DFT results

DFT-PBEsol gives In diffusion along the coincidence interface of Rh(111) with O-terminated α-quartz SiO2(0001) (matched at 13:4 surface cells, rotated by 13.9°, SiO2 strained by -1.5% and -1.5%) (remark: the same calculation in r2SCAN missed its lab check; an idealized interface; metastable, as the host can rebuild around the defect) an E(In interstitial or interstitialcy) − E(most stable In state there) of 1.23 eV.